Computed values

We ran r²SCAN on orthorhombic Ti$_3$Mo$_5$ (Cmmm) (remark: doubtful: it includes the strain energy of another functional's geometry) and found that its formation energy is -0.1 eV per atom.